| Compound | Symmetry | System | Theory | Remark | Result |
|---|---|---|---|---|---|
| ZrHgS2 | R-3m | (11-20) surface, 7.2 Å film | BLYP | - | electron affinity 3.81 eV |
| tetragonal AgInS2 | - | Ir_In center, 1 of 8 replaced | r²SCAN | doubtful: the moment doesn't fit the electron count, so bands are partly filled on this k-mesh | net spin moment of the cell 0.820 μB; largest spin moment on one atom 0.375 μB |
| YScN2 | R3m | O substituting for N (site 8 of 8), 1 in 24 | MACE-MPA-0+D3(BJ) (machine-learned potential) | - | substitution energy -3.49 eV |
| Ba6PdAg5 | Cmmm | - | MACE-MPA-0 (machine-learned potential) | - | lowest optical phonon at the zone centre (negative if imaginary) 30.00 cm⁻¹ |